CrCo2NiN (P4/mmm) was studied in DFT-PBEsol, where its density of states within about 0.2 eV of the Fermi energy equals 1.200 states/eV per atom, its spin polarisation near the Fermi level equals -2.21 %, its largest atomic spin magnetic moment equals 1.416 Bohr magnetons, its MCA energy (positive for easy-axis anisotropy) equals -0.053 meV atom⁻¹, its magneto-crystalline anisotropy energy (MAE) per volume (positive values favour an easy axis) equals -0.846 MJ/m³ and its orbital moment of the most magnetic element equals 0.009 Bohr magnetons.
Within MGGAC, C3H9ClSi (P2_1/m) (remark: doubtful) is found to have a hole eff. mass (directional harmonic avg.) of 2.238 m₀.
Sn5S2Se2Te (R3m) was studied in DFT-r2SCAN, where its atomic volume equals 28 Å^3/atom.
WAs (Cmcm) ((001)-plane biaxial strain: +1.5%) was studied in SCAN, where its calculated VBM–CBM gap equals 0.0 eV.
Au3La4Ge (Pmm2) was studied in DFT-PBEsol, where its density of states within about 0.2 eV of the Fermi energy equals 0.891 states/eV per atom, its G_VRH equals 18.71 GPa, its Hill Young's modulus E_H equals 51.60 GPa, its Poisson's ratio ν_H in the Hill approximation equals 0.379, its v_L (polycrystal) equals 3.174 km s⁻¹ and its transverse sound velocity v_t of the polycrystalline aggregate equals 1.403 km s⁻¹.
Within DFT-r2SCAN, RuMnNb4 (Amm2) is found to have a calculated VBM–CBM gap of 0.0 eV.
Within DFT-r2SCAN, NiPd2CoGe8 (C2) is found to have an atomic volume of 16 Å^3/atom.
Within RPA@PBEsol, MnLaSiN (P4/nmm) (ferromagnetic configuration) (remark: doubtful: it includes the strain energy of another functional's geometry) is found to have a heat of formation of -0.9 eV atom⁻¹.